DFT results

[r²SCAN] amorphous In-Ga-Zn oxide (In:Ga:Zn = 3:2:1), In atom (neighbours O at 2.06, 2.16, 2.21, 2.29, 2.35, 2.40 and 2.48 Å; nearest metal Zn at 2.88 Å; 4.09 Å from the defect) at an O vacancy holding one H (charge 0; as H on metal; the missing O was bonded to 4 In; nearest metals In at 2.1 Å, In at 2.1 Å, In at 2.1 Å, In at 2.6 Å and In at 2.9 Å) (remark: not checked against measurements; a learned potential made the glass; it may ionize in a larger cell; this method's Ga and In couplings were 30 to 70% too small in two measured radicals; the isotropic part lacks core polarization; this form is never the stable one in HSE06): isotropic ¹¹⁵In hyperfine coupling = 138 MHz, principal ¹¹⁵In hyperfine value (smallest in size) = 135 MHz, principal ¹¹⁵In hyperfine value (middle in size) = 135 MHz, principal ¹¹⁵In hyperfine value (largest in size) = 143 MHz
[LAK on r²SCAN geometries] low-density amorphous InGaZnO4 (4.75 g/cm³), In atom (neighbours O at 2.09, 2.10, 2.14, 2.21 and 2.22 Å; nearest metal Ga at 2.99 Å; 3.76 Å from the defect) at an O vacancy with one H 3.1 Å away (charge 0; as H on metal; the missing O was bonded to 1 In, 1 Ga and 1 Zn; the metals nearest to the vacant site are In at 1.7 Å, Zn at 2.2 Å, Zn at 3.2 Å, In at 3.4 Å and Ga at 3.4 Å) (remark: not checked against measurements; a learned potential made the glass; the isotropic part lacks core polarization; this form is never the stable one in HSE06): isotropic ¹¹⁵In hyperfine coupling = 106 MHz, principal ¹¹⁵In hyperfine value (smallest in size) = 103 MHz, principal ¹¹⁵In hyperfine value (middle in size) = 104 MHz, principal ¹¹⁵In hyperfine value (largest in size) = 112 MHz
[r²SCAN] amorphous In-Ga mixed oxide with a molar In-to-Ga ratio of 3:1, In atom (neighbours O at 2.07, 2.10, 2.13, 2.22 and 2.23 Å; nearest metal Ga at 2.89 Å; 2.35 Å from the defect) at an O vacancy (charge +1; the missing O was bonded to 2 In and 1 Ga; nearest metals Ga at 1.7 Å, In at 2.3 Å, In at 2.4 Å, In at 3.1 Å and Ga at 3.5 Å) (remark: not checked against measurements; a learned potential made the glass; this method's Ga and In couplings were 30 to 70% too small in two measured radicals; the isotropic part lacks core polarization; this form is never the stable one in HSE06): isotropic ¹¹⁵In hyperfine coupling = 111 MHz, principal ¹¹⁵In hyperfine value (smallest in size) = 98.0 MHz, principal ¹¹⁵In hyperfine value (middle in size) = 100 MHz, principal ¹¹⁵In hyperfine value (largest in size) = 135 MHz
[HSE06 on r²SCAN geometries] amorphous In-Zn mixed oxide with a molar In-to-Zn ratio of 5:1, In atom (neighbours O at 2.10, 2.12, 2.16, 2.18 and 2.22 Å; nearest metal In at 3.07 Å; 2.37 Å from the defect) at an O vacancy with one H 3.6 Å away (charge 0; as H on metal; the missing O was bonded to 4 In; the metals nearest to the vacant site are In at 2.0 Å, In at 2.2 Å, In at 2.4 Å, In at 2.5 Å and In at 3.5 Å) (remark: not checked against measurements; a learned potential made the glass; it may ionize in a larger cell; this method's Ga and In couplings were 30 to 70% too small in two measured radicals; the isotropic part lacks core polarization; this form is never the stable one in HSE06): isotropic ¹¹⁵In hyperfine coupling = 142 MHz, principal ¹¹⁵In hyperfine value (smallest in size) = 139 MHz, principal ¹¹⁵In hyperfine value (middle in size) = 139 MHz, principal ¹¹⁵In hyperfine value (largest in size) = 148 MHz
[HSE06 on r²SCAN geometries] amorphous In-Ga-Zn oxide (In:Ga:Zn = 2:3:1), In atom (neighbours O at 2.09, 2.10, 2.11 and 2.25 Å; nearest metal Ga at 3.24 Å; 2.02 Å from the defect) with the most spin in its sphere at an O vacancy with one H 3.0 Å away (charge 0; as H on metal; the missing O was bonded to 2 In, 1 Ga and 1 Zn; the metals nearest to the vacant site are In at 1.9 Å, In at 2.0 Å, In at 2.6 Å, In at 2.9 Å and In at 3.4 Å) (remark: not checked against measurements; a learned potential made the glass; the structure isn't a minimum in HSE06; this method's Ga and In couplings were 30 to 70% too small in two measured radicals; the isotropic part lacks core polarization; this form is never the stable one in HSE06): isotropic ¹¹⁵In hyperfine coupling = 2029 MHz, principal ¹¹⁵In hyperfine value (smallest in size) = 1978 MHz, principal ¹¹⁵In hyperfine value (middle in size) = 1981 MHz, principal ¹¹⁵In hyperfine value (largest in size) = 2129 MHz